Computed values

[r2SCAN meta-GGA] Sr3Si2C12 (No. 187): net magnetic moment μ = 0.00 Bohr magnetons per atom
[r2SCAN meta-GGA] V2Mo2O11 (Pmn21): net magnetic moment μ = 0.00 Bohr magnetons per atom
[r2SCAN+rVV10] Cd4ZnBe3S8 (cadmium zinc beryllium sulfide) (No. 81): net magnetic moment μ = 0.00 Bohr magnetons per atom
[r2SCAN meta-GGA] Sn3Ge(HPO3)4 (No. 1): net magnetic moment μ = 0.00 Bohr magnetons per atom
[r2SCAN+U+rVV10] TiO(NO3)2 (C2/c): net magnetic moment μ = 0.00 Bohr magnetons per atom
[r2SCAN meta-GGA] Ba3Sc2O6 (barium scandium oxide) (No. 167): net magnetic moment μ = 0.00 Bohr magnetons per atom
[r2SCAN+rVV10] Sn2Nb2O7 (Cc): net magnetic moment μ = 0.00 Bohr magnetons per atom
[r2SCAN meta-GGA] Ag3SbS3 (P21/c): net magnetic moment μ = 0.00 Bohr magnetons per atom
[r2SCAN meta-GGA] Y2Po3 (No. 166): net magnetic moment μ = 0.00 Bohr magnetons per atom
[r2SCAN meta-GGA] HfNb5C6 (hafnium niobium carbide) (No. 12): net magnetic moment μ = 0.00 Bohr magnetons per atom
[r2SCAN meta-GGA] La3BSb (No. 221): net magnetic moment μ = 0.00 Bohr magnetons per atom
[r2SCAN meta-GGA] AlGeVO5 (Pnma): net magnetic moment μ = 0.00 Bohr magnetons per atom
[HSE06+D3] CsMgAs (P4/nmm): net magnetic moment μ = 0.00 Bohr magnetons per atom
[r2SCAN meta-GGA] CoNiSi (Pmc21): net magnetic moment μ = 0.00 Bohr magnetons per atom
[r2SCAN meta-GGA] CaFeB4 (calcium iron boride) (No. 55): net magnetic moment μ = 0.00 Bohr magnetons per atom
[r2SCAN meta-GGA] K2NaTlSn2O6 (No. 8): net magnetic moment μ = 0.00 Bohr magnetons per atom